Computed values

## NiPt9Sc2 (P4/mmm), Co at the Pt position (site 1 of 4), site fraction 1/18
DFT-PBEsol results
remark: doubtful
net spin magnetic moment per cell: 4.545 μ_B